Computed values

- Pt$_{3}$Ge [No. 12]: r2SCAN shear modulus μ 51.4 GPa, Young's modulus of elasticity 143 GPa, negative ratio of transverse to axial strain 0.39, theoretical density 17.8 g/cm3, incompressibility K 209 GPa, universal elastic anisotropy (A$_{U}$) 0.59